Simulation summary

According to harmonic transition-state theory on RPBE//rev-vdW-DF2, H loss from cyclo[CH(O)CHCH₂CH₂CHCH]* to the surface, giving cyclo[CH(O)CHCHCH₂CHCH]* + H*, on Rh(100) has a log10(k_1/s⁻¹), forward step, T = 200 °C of 10.3, a log10(k_1/s⁻¹), forward step, T = 300 °C of 10.7, a log10(k_1/s⁻¹), forward step, T = 400 °C of 11.0 and a log10 of the reverse reaction rate per site in s⁻¹ at unit coverages and 300 °C of 6.5.

At the r2SCAN level, cleavage on the (111) plane of LiF in Fm-3m (cut between atomic planes 1.15 Å apart, with Li outermost on one side and F on the other) shows a traction at a rigid opening displacement of 1.1 Å of 47.2 GPa, a traction at a rigid opening displacement of 1.4 Å of 45.1 GPa, a traction at a rigid opening displacement of 1.9 Å of 34.1 GPa, a traction at a rigid opening displacement of 2.6 Å of 10.1 GPa and a traction at a rigid opening displacement of 3.6 Å of 4.02 GPa.

At the r²SCAN on HSE06 geometries level, a defect pair of substitutional Mg on the Al site and substitutional Mg on the Al site in w-aluminum nitride (charge 0, spin 1, about Cs symmetry, nucleus: Al with 4 N at 1.89 to 1.90 Å, 5.76 Å from the atom with the most spin) (remark: the isotropic part lacks core polarization) shows an isotropic ²⁷Al HFCC of 3.28 MHz and a ²⁷Al anisotropic hyperfine constant b (A∥ = a + 2b) of 0.23 MHz.

According to HSE06 ΔSCF on r²SCAN+rVV10 geometries, a Si atom (in a molecule with no bond to the surface; bonded to 3 O and C) of intact adsorbed Si(nPr)(OMe)3 on α-cristobalite SiO2(101) with 4.9 single silanols per nm² (coverage 0.61 per nm²) (remark: not checked against measurements) has a core-level Si 2p3/2 binding-energy shift (relative to Si bonded to 3 O and C in gaseous Si(nPr)(OMe)3) of 0.96 eV.

At the r²SCAN with half a core hole level, an O atom (of a hydroxyl; neighbours Ga at 1.85 Å (which has 4 O), In at 2.12 Å (6 O); H at 1.019 Å; 1.02 Å from the defect) at interstitial H (charge +1; as a hydroxyl; nearest metals Ga at 2.4 Å, Ga at 2.5 Å, In at 2.5 Å, Ga at 2.7 Å and Ga at 3.3 Å) in a-In-Ga-O (cation ratio In:Ga = 1:5) (1 eV broadening, energy scale calibrated to ZnO's measured peak) (remark: not checked against measurements; a learned potential made the glass) shows an O K-edge σ_abs at peak 1 of 2 of 1.82 Mb and a X-ray absorption cross-section σ at the 2nd of 2 O K-edge peaks of 0.62 Mb.

According to RPBE//r²SCAN+rVV10, the etch step *WBr4 + *Br → WBr5(g) (the W is an adatom, and takes Br from the terrace) on W(110) with 3.5 Br per nm² on its terrace (1.13 nm² cell) (remark: not checked against measurements; a higher saddle may lie on the way; a structure isn't fully relaxed; other bonds change too; the saddle may be that of another motion) has an energy barrier of 0.81 eV and an E_TS − E_products(ads) of 0.20 eV.

At the RPBE//rev-vdW-DF2 level, the reaction Pt(CH3)2(CO)2* → Pt(CH3)(CO)2* + CH3* on Si-terminated PtSi(011) (axes b < a < c) precovered with 5.7 I per nm² (1.58 nm² cell) (remark: the surface itself rearranges; the layer rearranges into a higher form than its reference, and a lower one may exist; it binds differently on the clean surface) shows a coverage-induced shift of the transition-state energy from its clean-surface value, both relative to the gas phase of 3.45 eV.

At the HISS level, an O dangling bond (backed by one Si) near the interface of SiO2 on 3C-SiC(001) (3.6 Å into the amorphous SiO2 from interface 1, Fermi level at the VBM of 3C-SiC, against H2 molecules) (remark: one site in one model; its depth differs with its charge; not checked against measurements) shows an E^f (q = -1), H-passivated site as reference of 5.08 eV.

At the HSE06 ΔSCF on r²SCAN+rVV10 geometries level, an In atom (in C2H6In; bonded to 2 C, and to O of the surface) of the adsorbed product of the step O-H* + InMe3 → O-InMe2* + CH4 on Si₀.₅Ge₀.₅(100) with Si–OH and Ge–H on every dimer, alternating sides along the dimer row (coverage 0.82 per nm²) (remark: its lab check passed, but had no case like this; one random arrangement of the alloy; its calibration, in a metal, may not carry over; the product may have lower forms) shows an In 3d5/2 core-level binding energy (CLBE, from the surface's pre-adsorption vacuum level, aligned to one measured peak) of 449.58 eV.

At the rev-vdW-DF2//r²SCAN+rVV10 level, the removal of one surface atom as TaO2(g) on cubic-phase TaN (100) surface, bare before adsorption, with 7.8 × 10¹⁴ O atoms/cm² adsorbed (0.77 nm² cell) (remark: not checked against measurements; a rebuilt layer, which a real surface needn't reach; an upper bound; r2SCAN+rVV10's magnetism here may be an artefact; the starting surface has a lower form) shows a lowest removal energy found among the sites, with any ligands supplied by the surface of 8.15 eV.

At the transition-state theory on RPBE//r²SCAN+rVV10 level, the reaction GeH4(g) → GeH3* + H* (dissociative adsorption; GeH3 goes to the Ga atom and H to the P atom) at two bonded surface atoms (bare Ga and bare P) on bare (110) face of GaP (1.25 nm² cell) (remark: r2SCAN+rVV10 missed its lab check on barriers) shows a log10 of the reaction rate per free site (s⁻¹) from the gas phase at 1 Torr and 400 °C of -6.6, a log10 of the reaction rate per free site (s⁻¹) from the gas phase at 1 Torr and 550 °C of -4.7 and a log10 of the reaction rate per free site (s⁻¹) from the gas phase at 1 Torr and 700 °C of -3.3.

According to r²SCAN+rVV10, a Cl atom (bonded to Al of the surface; accepting 2 H bonds from O) of reacted SiCl4 (split into Cl3Si (on O) and Cl (on Al)) on hydroxylated α-Al2O3(1-102), with 4.1 terminal OH and 4.1 bridging OH per nm² (coverage 0.82 per nm²) (remark: other products may be lower) has an adsorbate–substrate bond distance d(Cl–Al) of 2.34 Å, a shortest d(H···A) of the accepted O–H···A hydrogen bonds of 1.73 Å and a Δz above the uppermost heavy atom of the adsorbate-free surface of 0.6 Å.

At the PBEsol on HSE06 geometries level, a defect pair of substitutional F on the O site and substitutional Zn on the Sn site in rutile tin dioxide (charge 0, spin 1/2, about Cs symmetry, nucleus: Sn with 6 O at 2.06 to 2.07 Å, 4.81 Å from the atom with the most spin, mean of 2 alike) (remark: the isotropic part lacks core polarization) shows an isotropic ¹¹⁹Sn hyperfine coupling constant A_iso of 22.9 MHz and an axial component b of the tin-119 hyperfine tensor (A∥ = A_iso + 2b) of -0.25 MHz.

According to rev-vdW-DF2, O loss from WOF₄* to give WF₄* and O* on the Si-terminated (112) facet of tetragonal-phase WSi₂ already carrying 6.4 Cl adatoms per nm² (1.24 nm² cell) (remark: the layer has a lower arrangement that the search missed; the saddle has no imaginary mode on a rigid slab; the surface itself rearranges; may include a further rebuilding of the surface) has a W–O distance in the transition state, breaking bond of 2.31 Å, a net Bader charge of the adsorbate at the transition state of -1.49 e and a zero-point energy correction to the forward activation energy of -0.02 eV.

According to r²SCAN+rVV10, an isolated slab with 6 metal-atom layers built from bulk ferroelectric Pca21 ZrO₂ in the (001) orientation (polar axis c, 1×2 cell, with 2 × (OH⁻ added on the positive face and H⁺ added on the negative face), doped with 1 N for O and 1 F for O per 53 Å² cell, dopants in the outermost cation layer at the polarization's positive face) (remark: this method missed its lab check; includes a lasting rearrangement of the host) has a segregation energy E_seg relative to the slab center (negative = favorable) of -1.519 eV per N.

According to RPBE//r²SCAN+rVV10, the reaction N-Si(SiCl3)Cl2* + NH2 → N-Si(SiCl3)Cl(NH2)* + Cl (ligand's substitution by a radical; following N-H* + Si2Cl6 → N-Si(SiCl3)Cl2* + HCl; the grafted Si is bonded to one NH of the surface; SiCl3 = trichlorosilyl) on (0001)-oriented beta-Si₃N₄ with surface concentrations of 6.0 NH₂/nm2 and 6.0 NH/nm2 (1.50 nm² cell) (remark: not checked against measurements; a state is metallic, and so sensitive to the k-mesh) has a reaction energy ΔE from non-interacting reactants to adsorbed products, desorption not included of -0.85 eV and a ΔE for desorption of the volatile product of 0.95 eV.

According to r2SCAN, a defect pair of substitutional Ga on the Si site and H at an interstitial site in 4H-silicon carbide (in its lowest form at each charge) (remark: the pair may not be bound; not checked against measurements) has a lowest diagonal component of the elastic dipole tensor in its principal axes, for charge state -2 and a Fermi level at the valence band edge (positive if it swells the crystal) of 6.0 eV, an intermediate principal double-force moment of the defect (elastic dipole, positive = expansive), charge -2, Fermi level at the top of the valence band of 6.7 eV and a highest elastic dipole principal value for the defect with charge -2, Fermi level at the top of the valence band (expansion positive) of 18.5 eV.

At the rev-vdW-DF2 level, the band of the symmetric Ir-O stretch of OH bonded to two Ir (one mode per cell) at the reacting site after the step Ru(EtCp)2 → C14H17Ru* + H* (Ru(EtCp)2 dissociates at a C-H bond of an ethyl's CH3) on Ir(111), with a quarter layer of O in fcc hollows (2×2) (1.0 nm² cell) (remark: such values missed their lab check in r2SCAN+rVV10; the product may have lower forms) shows a harmonic vibrational wavenumber ν̃ of 404 cm^-1.

According to HSE06 at r²SCAN's lattice, a defect pair of substitutional Zn on the Ga site and Li at an interstitial site in zinc-blende gallium arsenide (charge 0, C2v symmetry, local vibrational mode: the 2nd highest of 3) has a vibrational wavenumber in the harmonic approximation using a cell with 64 sites and a single k point of 379 cm^-1.

At the r²SCAN+rVV10 level, the band of the Si-H stretch of SiH bonded to four Mo (one mode per cell) at the reacting site after the step SiH3* → SiH2* + H* (earlier: SiH4 dissociates at its bond to H) on clean Mo(110) surface (1.1 nm² cell) (remark: the product may have lower forms) shows a mean length of the bonds involved in the stretch of 1.487 Å and a Cartesian force constant of the bonded pair projected onto the bond axis of 16.6 eV/Å².

At the r²SCAN+rVV10 level, a single N₂ molecule on an intact free-standing monolayer of InSe (at the transition state for passing through) (remark: bonds of the sheet break open) shows a highest harmonic normal-mode frequency of the guest with all host atoms fixed of 2207 cm^-1, a wavenumber of the guest's 2nd highest vibration in the harmonic approximation (sheet immobilised) of 387 cm^-1, a harmonic frequency of the adsorbate's 3rd highest mode (substrate held fixed) of 274 cm^-1 and a guest harmonic frequency ω (4th highest mode, fixed sheet) of 107 cm^-1.

According to LAK on r²SCAN geometries, an O atom (bonded to 2 In and 1 Zn; 3.42 Å from the defect) at an O vacancy holding one H (charge -1; as H on metal; the missing O was bonded to 1 In and 3 Zn; nearest metals Zn at 1.9 Å, Zn at 2.0 Å, Zn at 2.1 Å, In at 2.6 Å and Zn at 3.1 Å) in a-In-Zn-O (cation ratio In:Zn = 1:5) (remark: such values missed their lab check; a learned potential made the glass; metals trap two of the electrons, and in HSE06 such forms are almost never as stable as charge +1) has an electric quadrupole coupling constant C_Q of the O-17 nucleus of 5.00 MHz.

According to r²SCAN+rVV10, substitutional Ru on the Pb site in clausthalite (lead selenide) has a nearest-neighbour Ru–Se distance, charge state +3 of 2.55 Å, a distance of the Ru atom from the lattice site, charge +3 of 0.00 Å, a nearest-neighbour Ru–Se distance, charge state +2 of 2.58 Å, a distance of the Ru atom from the lattice site, charge +2 of 0.02 Å, a nearest-neighbour Ru–Se distance, charge state +1 of 2.57 Å and a distance of the Ru atom from the lattice site, charge +1 of 0.04 Å.

At the r²SCAN+rVV10 level, La/V co-doped tetragonal HfO₂ (P42/nmc) with 3.12% La and 3.12% V on the cation sites (stress-free, one quasi-random Hf30LaVO64 cell) (remark: the tetragonal cell is distorted, and is tetragonal only on average) shows a Q_Bader(La), mean of 2.15 e, a Q_Bader(Hf), mean of 2.74 e, a Q_Bader(V), mean of 2.31 e and a Q_Bader(O), mean of -1.35 e.

According to HSE06, Be on C's site next to Sn on C's site in C in Fd-3m (in its lowest form at each charge) has a lowest diagonal component of the elastic dipole tensor in its principal axes, for charge state +1 and a Fermi level at the valence band edge (positive if it swells the crystal) of 23.5 eV, an intermediate principal double-force moment of the defect (elastic dipole, positive = expansive), charge +1, Fermi level at the top of the valence band of 51.4 eV and a highest elastic dipole principal value for the defect with charge +1, Fermi level at the top of the valence band (expansion positive) of 59.6 eV.

At the r2SCAN level, an O atom (bonded to 2 In and 2 Ga; to 1 In and 2 Ga without the defect; 3.36 Å from the defect) at an O vacancy holding one H (charge -1; as H on metal; the missing O was bonded to 1 In and 2 Ga; nearest metals In at 1.8 Å, Ga at 1.8 Å, Ga at 2.4 Å, Ga at 3.2 Å and Ga at 3.3 Å) in amorphous In-Ga-Zn-O (In:Ga:Zn = 1:4:1) (remark: such values missed their lab check; a learned potential made the glass; metals trap two of the electrons, and in HSE06 such forms are almost never as stable as charge +1) shows an electric quadrupole coupling constant C_Q of the O-17 nucleus of 2.87 MHz and an EFG asymmetry parameter η of 0.36.

At the r2SCAN level, C on O's site next to Y on Hf's site in HfO2 in Pca21 (charge -1, at a 4-fold site of O, C1 symmetry, local vibrational mode: the only one, an asymmetric Hf-C-Hf stretch) (remark: its lab check passed, but had no case like this) shows an ω_harm of 861 cm^-1 and a harmonic frequency with ¹³C substituted for ¹²C at the defect C atom of 833 cm^-1.

According to HSE06, an N vacancy near the interface of Al2O3 on Al0.25Ga0.75N(0001) (6.1 Å into the Al0.25Ga0.75N from interface 2, the N face, (000-1), of Al0.25Ga0.75N against Al2O3, at a site bonded to 4 Ga) (remark: one site in one model; this method missed its lab check) has a thermodynamic charge transition level ε(+1/-1) referenced to the Al₀.₂₅Ga₀.₇₅N valence band maximum of 3.38 eV, a thermodynamic transition level (+1/-1), energy below the conduction band edge of Al₀.₂₅Ga₀.₇₅N of 0.34 eV, a (+1/-1) charge transition level above the VBM of amorphous Al₂O₃ of 4.43 eV and a depth of the (+1/-1) defect level below the conduction band edge of amorphous Al₂O₃ of 1.01 eV.

According to HSE06 on r²SCAN geometries, an O atom (bonded to 2 Ga and 1 Zn at 1.82 to 1.98 Å) in amorphous In-Ga-Zn oxide (In:Ga:Zn = 3:2:1) (defect-free, quenched sample 6) (remark: such values missed their lab check; a learned potential made the glass) has an electric quadrupole coupling constant C_Q of the O-17 nucleus of 5.23 MHz.

At the HISS level, H_O in a-InWO (In:W = 14:1) (mean over sites, Fermi level at the conduction band minimum, against ½O2 and ½H2) (remark: a learned potential made the glass; not checked against measurements; single trapped electrons weren't searched, and may be lower in hybrids) shows a formation energy in charge state +1 of 3.25 eV.

According to r²SCAN+rVV10, aniline adsorbed on fluorinated bixbyite Y2O3(111), with 9.3 F per nm² (coverage 0.52 per nm², intact) (remark: one of several forms of this termination) has a shortest bond from adsorbate N to surface Y of 2.61 Å and a largest Δd(C-N) on adsorption of 0.037 Å.

At the B3LYP-D4/C-PCM level, the first transition state in the aqueous oxidation of the Si-C bond of Si(OH)2F-CH2SiH3 (a cluster model of SiC or SiCO) by H2SO5 (3 further explicit waters, etchant at 1 mol/L, its parts already together, multistep oxidation; at this point: Si-O forms and H transfer) shows a r(Si–C_leaving) of 1.857 Å, a magnitude of the imaginary frequency ν‡ of 415 cm^-1, a forming Si–O bond distance of 2.026 Å and an attack angle relative to the bond to the leaving group of 85 °.